Computed values

At the one-shot HSE06 on r²SCAN+rVV10 orbitals and geometries level, an antipolar Pbca HfO$_{2}$ (100) slab in vacuum (6 cation layers) (+1.5% biaxially strained bare slab, indexed to a 10.0 × 5.2 × 5.0 Å cell) (remark: not checked against measurements) shows a bulk energy difference ΔE (equally strained parent crystal minus unstrained monoclinic P21/c) of 77.6 meV per cation. According to one-shot HSE06 on r²SCAN+rVV10 orbitals and geometries, an unsupported (100) nanosheet comprising 8 cationic layers of t-ZrO$_{2}$ (P42/nmc) (-1.5% biaxially strained bare slab, indexed to a 3.6 × 3.6 × 5.2 Å cell) (remark: not checked against measurements) has a bulk energy difference ΔE (equally strained parent crystal minus unstrained monoclinic P21/c) of 108.2 meV per cation. At the r²SCAN+rVV10 level, an isolated slab with 8 metal-atom layers built from bulk ferroelectric Pca21 Hf$_{0.5}$Zr$_{0.5}$O$_{2}$ in the (011) orientation (polar axis c, Hf and Zr in alternate planes, at -3% biaxial strain, bare, faces named by its polarization as cut) (remark: not checked against measurements) shows a bulk energy difference ΔE (equally strained parent crystal minus unstrained monoclinic P21/c) of 115.3 meV per cation.